DFT results

Compound, Space group, System, Method, Remark, Result
ZrIn3(100), #139, 4.2 Å thin film, r²SCAN+SOC, -, density of states within about 0.2 eV of the Fermi energy 0.779 states/eV per atom
CaP2O4H4, #15, "N_O defect (2-fold site), 1 in every 16 substituted", rVV10, -, net magnetic moment of the simulation cell (spin only) 1 μ_B; highest spin moment of any atom 0.522 μ_B
HfRhNiSn, #216, "Ni_Sn[0] defect, 32-atom simulation cell", GGA-PBEsol, -, density of states within about 0.4 eV of the Fermi energy 0.724 states/eV per atom
Cu2HfSe2Te(110), #12, 11.5 Å thin film, optB88-vdW, -, EA 4.52 eV
IrAsTe(010), #29, 6.2 Å thin film, r²SCAN, -, IP 5.28 eV
ZnSnPSb, #24, "In_Sn defect, 1 in every 8 substituted", WC, doubtful: it includes the strain energy of another functional's geometry, substitution energy -0.10 eV
Sc2InN3, Cmcm, "Sn substituting for In, 12.5% Sn", r²SCAN, -, cell length a 4.561 Å; lattice parameter b 13.61 Å; lattice parameter c 4.551 Å; average nearest-neighbor distance at the 6-coordinate dopant site 2.229 Å; relative change in volume per atom -0.313 %
double perovskite Ca2CoTeO6(010), -, 11.2 Å thin film, HSE, -, highest spin moment of any atom 2.999 μ_B
Mg4Ag3Sn, #166, -, TM, -, density of states within about 0.4 eV of the Fermi energy 0.282 states/eV per atom
Ag2SnSe3, -, "(010) film, about 13 Å thick ({110} on the underlying cubic axes)", HSE, -, IP 5.37 eV
Lu2TaNbO8, P2, "Zr substituting for Lu (site 2 of 2), 1 in 4", GGA-PBEsol, -, calculated largest energy gap near the Fermi level 3.345 eV; calculated HOMO-LUMO gap 0.000 eV
TeO2, Fdd2, "(010) surface, 13.2 Å film", MACE-MPA-0 (machine-learned potential), -, specific surface energy 0.46 J/m^2
beta1-K2ThF6, -, "V_F[0] defect (10-fold site), 27-atom simulation cell", r²SCAN+D4, -, net magnetic moment of the simulation cell (spin only) 1 μ_B; highest spin moment of any atom 0.116 μ_B
TiTa8(100), #139, 9.8 Å thin film, HSE, doubtful: it includes the strain energy of another functional's geometry, specific surface energy 2.57 J/m^2
YMoN3, #40, -, PET-OMAD-S (machine-learned potential), -, atomic volume 14.4 Å³/atom
RbTiSe2, C2/c, -, GGA-PBEsol, -, frequency of the lowest Γ-point optical mode (negative values denote imaginary frequencies) 30.79 1/cm
In3Ga3P4As2, #1, -, GGA-PBEsol, -, calculated HOMO-LUMO gap 0.129 eV
Ge5Si, P21/m, "(001) surface, 9.7 Å film, hydrogen-capped", r²SCAN, -, EA 3.62 eV
PbSn3Te4, #65, "Sb_Te defect (next to 2 Pb and 4 Sn), 1 in every 16 substituted", GGA-PBEsol, -, calculated HOMO-LUMO gap 0.000 eV
TaPdCu4, #216, "Ag_Pd defect, 1 in every 4 substituted", HSE, -, density of states within about 0.4 eV of the Fermi energy 0.332 states/eV per atom
LaYRhCu, F-43m, "(110) surface, 12.3 Å film", HSE, -, work function φ 2.80 eV
Ta4NbIr5(101), #123, 11.3 Å thin film, HSE, -, calculated bandgap energy 0.00 eV
Sc2Mn2PbSi, #74, -, MACE-MPA-0 (machine-learned potential), -, Voigt–Reuss–Hill shear modulus 37.26 GPa; Young's modulus (Voigt–Reuss–Hill average) 96.18 GPa; maximum phonon frequency at Γ (simulation cell) 280.3 1/cm; excess enthalpy over a mechanical mixture of P4/nmm ScMnPb and P4/nmm ScMnSi 91.15 meV per atom; ν_VRH 0.291; polycrystalline longitudinal sound velocity 4.457 km/s
In7Ag, #187, -, vdW-DF2, -, density of states within about 0.4 eV of the Fermi energy 0.452 states/eV per atom